HISS run on O vacancy with 2 N in place of 2 O beside it near the interface of amorphous HfO2 on amorphous In3GaZn2O8, 0.5 angstroms inside the In3GaZn2O8 (amorphous) from interface 1 (remark: one site in one model; the glass itself may hold the carrier; the same calculation in HSE06 missed its lab check) finished: 0/-2 trap level above the valence band edge of amorphous In3GaZn2O8 = 2.88 eV
HSE06 run on vacant O site near the boundary between non-crystalline Al2O3 and non-crystalline In3GaZn2O8, layer: amorphous In3GaZn2O8, distance from interface 1: 1.1 Å, bonded atoms: 1 Ga + 1 In + 1 Zn (remark: one site in one model; one charge is only metastable; the glass itself may hold the carrier; includes a wider rearrangement of the stack; not converged with the cell's size; this method missed its lab check) finished: +1/0 trap level above the valence band edge of amorphous In3GaZn2O8 = 2.84 eV, energy from the +1/0 transition level up to the amorphous In3GaZn2O8 CBM = -0.58 eV, +1/0 trap level above the valence band edge of amorphous Al2O3 = 2.68 eV, energy from the +1/0 transition level up to the amorphous Al2O3 CBM = 2.76 eV